According to RPBE//r2SCAN+rVV10, the reaction O-Mo(NtBu)2(NMe2)* + H → O-Mo(NtBu)2* + HNMe2 (ligand's removal by a hydrogen atom; following O-H* + Mo(NtBu)2(NMe2)2 → O-Mo(NtBu)2(NMe2)* + HNMe2; the grafted Mo is bonded to one O of the surface) on α-cristobalite SiO2(101) surface with a single-silanol density of 4.9 nm⁻² (1.63 nm² surface cell) (remark: not checked against measurements) has an energy of the transition state above the separated reactants of -0.26 eV, a reverse activation energy from the adsorbed products of 1.39 eV and a ΔE‡_overall, largest rise from any state to a subsequent one, desorption step included of 0.47 eV.
According to LAK on r2SCAN geometries, an H atom (of a hydroxyl; nearest O at 0.973 and 2.37 Å; its O has Zn at 2.05 Å (which has 5 O), Zn at 2.08 Å (5 O), In at 2.34 Å (5 O)) at interstitial H (charge +1; as a hydroxyl; nearest metals Zn at 2.5 Å, Zn at 2.6 Å, In at 2.7 Å, Zn at 2.9 Å and Zn at 3.0 Å) in amorphous InGaZnO4 (cooled at 3 K/ps) (remark: such values missed their lab check, which had only other elements; a learned potential made the glass) has a ²H quadrupole coupling C_Q (eQV_zz/h) of 0.282 MHz and an electric field gradient asymmetry parameter of 0.04.
According to r2SCAN+rVV10 on rev-vdW-DF2 geometries, an ordered monolayer of the alkyne C12H5F17 (R-C≡CH → RCC* + ½ H2, R = 1H,1H,2H,2H-perfluorodecyl) on clean molybdenum (110) surface (molecules packed at 2.86 per nm², 1 to a cell) (remark: not checked against measurements) has a ΔE_rxn per molecule (vs uncoated surface + gas, negative if favourable) of -4.49 eV and a work function Φ of the uncoated substrate of 4.76 eV.
According to HSE06 (partly with r2SCAN force constants) + T-matrix and Boltzmann transport, Fe on C's site in 3C-SiC [F-43m] (charge +1, 1 unpaired electron, Fe relaxed off the site, like an interstitial beside a vacancy, no free-carrier scattering) (remark: the same calculation in r2SCAN missed its lab check on dopants that give free carriers; the defect's scattering is probably a little low; leaves out scattering by the defect's spin or reorientation; may not be converged in the phonon mesh; rough, as it's largely extrapolated to long waves; from a small supercell, whose images affect the defect strongly) has a phonon heat conductivity for 1 × 10²¹ defects per cubic centimeter at 300 K of 64.3 W/mK.
According to DFT (r2SCAN), the [1-210] symmetric tilt grain boundary with boundary plane (20-27) in hcp Ru (remark: this method missed its lab check; a lower structure may exist) has an interfacial energy of the grain boundary of 1.654 J/m^2 and an excess volume divided by interface area, δV of 0.18 Å.
According to DFT (r2SCAN), Pd on the Hf site (PdHf) in baddeleyite-type hafnium oxide (N↑ − N↓ equivalent to 0 μB at q = 0 and 1 μB at q = -1) (remark: such energies were too low in their lab check) has an Eem for electron capture at q = 0 (vertical, if radiative) of 1.70 eV and a vertical photoionisation energy for electron release from charge state -1 of 3.82 eV.
At the transition-state theory on PBE0-D3(BJ) on r2SCAN+rVV10 geometries level, one H2 molecule in hydrogenated amorphous SiCN with 39 atomic percent hydrogen (simulated as Si36N22C28H54) (remark: not checked against measurements; the glass is a bond-switching model; uncertain by an order of magnitude or more; a real film may be far more permeable; in some cells what the saddle joins is unconfirmed, or the top is approximate, as no saddle converged) shows a base-10 logarithm of the dilute-gas permeability P in mol/(m s Pa) at 25 °C, median across 5 cells of -14.9, a base-10 logarithm of the dilute-gas permeability P in mol/(m s Pa) at 200 °C, median across 5 cells of -14.1 and a base-10 logarithm of the dilute-gas permeability P in mol/(m s Pa) at 400 °C, median across 5 cells of -13.6.
At the DFT-PBEsol level, the band of the bend of SiH bonded to three Si (2 modes per cell) at the reacting site after the step Si-H* + HfCp(NMe2)3 → Si-Hf(C5H5)(NMe2)2* + HNMe2 on (2×1)-reconstructed Si(100) surface with each dimer atom capped by a single H (cell area 1.2 nm²) (remark: the product may have lower forms) shows a mean harmonic wavenumber weighted by IR intensity of 593 cm-1.
At the PBEsol (partly with r2SCAN force constants) + T-matrix and Boltzmann transport level, Ag on the Al site (AgAl) in sapphire (alumina) (defect charge -2, Ag in a relaxed off-site position, scattering by free carriers excluded, 1e20 defects per cm³, mean over crystal directions) (remark: the same calculation in r2SCAN missed its lab check on dopants that give free carriers; the defect's scattering is probably a little low; may not be converged in the phonon mesh) shows a lattice thermal conductivity κL at 300 K including only the force-constant perturbation of the defect of 27.8 W/mK.
According to DFT (LDA), Ca-Ti co-doped wurtzite GaN with 25% Ca and 25% Ti on the cation sites (zero stress, one Ga24Ca12Ti12N48 special quasirandom structure (SQS)) (remark: the same calculation in HSE06 missed its lab check) has a computed band-gap energy (counting any defect levels) of 1.51 eV.